Computed values

HgBeTe2 (I-42d), holes by HSE06+SOC => Seebeck coefficient at 300 K (doping 1e+18 per cm³) 441 μV/K, Seebeck coefficient at 300 K (doping 1e+19 per cm³) 251 μV/K, Seebeck coefficient at 300 K (doping 1e+20 per cm³) 93 μV/K, Seebeck coefficient at 300 K (doping 1e+21 per cm³) 29 μV/K
Li2PtO3 (lithium platinate) (C2/m), holes by r²SCAN+SOC (remark: The holes are so heavy that they may hop rather than move in bands, which the calculation assumes) => Seebeck coefficient at 300 K (doping 1e+18 per cm³) 801 μV/K, Seebeck coefficient at 300 K (doping 1e+19 per cm³) 603 μV/K, Seebeck coefficient at 300 K (doping 1e+20 per cm³) 405 μV/K, Seebeck coefficient at 300 K (doping 1e+21 per cm³) 208 μV/K
WSeS (tungsten sulfoselenide) (P-6m2), n-type conduction by HSE06+SOC => Seebeck coefficient at 300 K (doping 1e+18 per cm³) -494 μV/K, Seebeck coefficient at 300 K (doping 1e+19 per cm³) -296 μV/K, Seebeck coefficient at 300 K (doping 1e+20 per cm³) -106 μV/K, Seebeck coefficient at 300 K (doping 1e+21 per cm³) -35 μV/K
Nb2O5 (C2), holes by HSE06+SOC => Seebeck coefficient at 300 K (doping 1e+18 per cm³) 556 μV/K, Seebeck coefficient at 300 K (doping 1e+19 per cm³) 359 μV/K, Seebeck coefficient at 300 K (doping 1e+20 per cm³) 174 μV/K, Seebeck coefficient at 300 K (doping 1e+21 per cm³) 54 μV/K
Cd4Te2SeS (I-42m), n-type conduction by HSE06+SOC => Seebeck coefficient at 300 K (doping 1e+18 per cm³) -224 μV/K, Seebeck coefficient at 300 K (doping 1e+19 per cm³) -78 μV/K, Seebeck coefficient at 300 K (doping 1e+20 per cm³) -22 μV/K
ordered Ge0.25Si0.75 (P-4m2), holes by r²SCAN+SOC (remark: The undoped crystal's own electrons and holes change the coefficient by 10 μV/K or more up to 10¹⁸ per cm³ at 600 K and up to 10¹⁹ at 900 K, and the second set's often at heavier doping and lower temperature too. Those values hang on the gap, and on giving electrons and holes the same relaxation time. r2SCAN usually makes a gap too narrow. HSE06 gives these bands a gap of 0.89 eV) => Seebeck coefficient at 300 K (doping 1e+18 per cm³) 459 μV/K, Seebeck coefficient at 300 K (doping 1e+19 per cm³) 271 μV/K, Seebeck coefficient at 300 K (doping 1e+20 per cm³) 122 μV/K, Seebeck coefficient at 300 K (doping 1e+21 per cm³) 32 μV/K
BaSrZrSnO6 (F-43m), n-type conduction by r²SCAN+SOC => Seebeck coefficient at 300 K (doping 1e+18 per cm³) -504 μV/K, Seebeck coefficient at 300 K (doping 1e+19 per cm³) -309 μV/K, Seebeck coefficient at 300 K (doping 1e+20 per cm³) -147 μV/K, Seebeck coefficient at 300 K (doping 1e+21 per cm³) -74 μV/K
In2SeS (P3m1), electrons by HSE06+SOC => Seebeck coefficient at 300 K (doping 1e+18 per cm³) -294 μV/K, Seebeck coefficient at 300 K (doping 1e+19 per cm³) -121 μV/K, Seebeck coefficient at 300 K (doping 1e+20 per cm³) -63 μV/K
Ca2PtSnO6 (P21/c), n-type conduction by HSE06+SOC => Seebeck coefficient at 300 K (doping 1e+18 per cm³) -591 μV/K, Seebeck coefficient at 300 K (doping 1e+19 per cm³) -394 μV/K, Seebeck coefficient at 300 K (doping 1e+20 per cm³) -208 μV/K, Seebeck coefficient at 300 K (doping 1e+21 per cm³) -65 μV/K
ordered Zr0.5Ti0.5O2 (P2/c), holes by HSE06+SOC => Seebeck coefficient at 300 K (doping 1e+18 per cm³) 670 μV/K, Seebeck coefficient at 300 K (doping 1e+19 per cm³) 472 μV/K, Seebeck coefficient at 300 K (doping 1e+20 per cm³) 280 μV/K, Seebeck coefficient at 300 K (doping 1e+21 per cm³) 123 μV/K
Ti2Pt2GaSb (I-42d), n-type conduction by r²SCAN+SOC (remark: The undoped crystal's own electrons and holes change the coefficient by 10 μV/K or more up to 10¹⁹ per cm³ at 900 K, and the second set's often at heavier doping and lower temperature too. Those values hang on the gap, and on giving electrons and holes the same relaxation time. HSE06 gives these bands a gap of 1.34 eV) => Seebeck coefficient at 300 K (doping 1e+18 per cm³) -542 μV/K, Seebeck coefficient at 300 K (doping 1e+19 per cm³) -348 μV/K, Seebeck coefficient at 300 K (doping 1e+20 per cm³) -175 μV/K, Seebeck coefficient at 300 K (doping 1e+21 per cm³) -56 μV/K
Y2CuInS4 (Cmcm), holes by HSE06+SOC => Seebeck coefficient at 300 K (doping 1e+18 per cm³) 434 μV/K, Seebeck coefficient at 300 K (doping 1e+19 per cm³) 242 μV/K, Seebeck coefficient at 300 K (doping 1e+20 per cm³) 86 μV/K, Seebeck coefficient at 300 K (doping 1e+21 per cm³) 50 μV/K
CuAu-ordered Ga0.5Al0.5N, holes by r²SCAN+SOC => Seebeck coefficient at 300 K (doping 1e+18 per cm³) 622 μV/K, Seebeck coefficient at 300 K (doping 1e+19 per cm³) 425 μV/K, Seebeck coefficient at 300 K (doping 1e+20 per cm³) 237 μV/K, Seebeck coefficient at 300 K (doping 1e+21 per cm³) 103 μV/K
zircon-type holmium orthoarsenate, holes by HSE06 => Seebeck coefficient at 300 K (doping 1e+18 per cm³) 747 μV/K, Seebeck coefficient at 300 K (doping 1e+19 per cm³) 549 μV/K, Seebeck coefficient at 300 K (doping 1e+20 per cm³) 354 μV/K, Seebeck coefficient at 300 K (doping 1e+21 per cm³) 177 μV/K
Sr4PdO6 (R-3c), holes by HSE06+SOC => Seebeck coefficient at 300 K (doping 1e+18 per cm³) 581 μV/K, Seebeck coefficient at 300 K (doping 1e+19 per cm³) 385 μV/K, Seebeck coefficient at 300 K (doping 1e+20 per cm³) 205 μV/K, Seebeck coefficient at 300 K (doping 1e+21 per cm³) 93 μV/K
CaBi6O4(PO4)4 (P-1), n-type conduction by HSE06+SOC => Seebeck coefficient at 300 K (doping 1e+18 per cm³) -658 μV/K, Seebeck coefficient at 300 K (doping 1e+19 per cm³) -460 μV/K, Seebeck coefficient at 300 K (doping 1e+20 per cm³) -264 μV/K, Seebeck coefficient at 300 K (doping 1e+21 per cm³) -84 μV/K